Computed values

Formula	Space group	Case	Method	Volume [Å³/atom]
Sr3BaS4	P4/mmm	-	PBEsol	28
Hg1 Si1 Sr1	P6₃/mmc	+2.4% [0001] uniaxial strain	LDA	25
As1 Ga1 In4 Sb4	Imm2	+2.4% equibiaxial strain in (001)	PBEsol	33
La1 P1 Rh1	I4₁md	-	optB88-vdW	21